Simulation summary

When a Wulff-shaped particle of θ (C2/m) Al2O3 (bare, from bulk and surface energies alone) is calculated with PBEsol on r2SCAN+rVV10 geometries (remark: the same calculation in r2SCAN+rVV10 missed its lab check), the equivalent sphere diameter below which it is more stable than the α (corundum, R-3c) phase (at that phase's density) is 3.4 nm.